Calculated properties

amorphous In-Zn oxide (In:Zn = 1:1), Zn atom (bonded to 4 O; 3.67 Å from the defect) at an O vacancy (charge 0; the missing O was bonded to 2 In and 1 Zn; nearest metals Zn at 1.7 Å, In at 1.7 Å, In at 2.1 Å, In at 3.2 Å and In at 3.4 Å) | r2SCAN (remark: not checked against measurements; a learned potential made the glass; with the core hole its sign may differ) | initial-state Zn 1s core-level shift (CLS) from the mean Zn binding energy in the defect-free film -0.06 eV | Zn 1s binding energy shift in the initial-state approximation, relative to the same atom without the defect 0.08 eV
underdense amorphous InGaZnO4 of density 5.53 g/cm³, Zn atom (bonded to 4 O; to 5 O without the defect; 3.78 Å from the defect) at an O vacancy (charge +2; the missing O was bonded to 2 In and 1 Ga; nearest metals In at 2.4 Å, In at 2.5 Å, Ga at 2.9 Å, Ga at 3.0 Å and Zn at 3.1 Å) | r2SCAN (remark: not checked against measurements; a learned potential made the glass; without the cell's charged background, about 0.2 eV higher per unit of positive charge; with the core hole its sign may differ) | initial-state Zn 1s core-level shift (CLS) from the mean Zn binding energy in the defect-free film 0.27 eV | Zn 1s binding energy shift in the initial-state approximation, relative to the same atom without the defect 0.33 eV